Compound & System & Functional & net spin within the atom's Voronoi cell [electrons] \\
\hline
monoclinic hafnia & magnesium–tantalum defect pair (Mg$_\text{Hf}$–Ta$_\text{Hf}$), charge -2, spin 1/2, about C1 symmetry, nucleus: Hf with 7 O at 2.06 to 2.24 Å, 3.44 Å from the atom with the most spin & r²SCAN on HSE06 geometries & 0.015 \\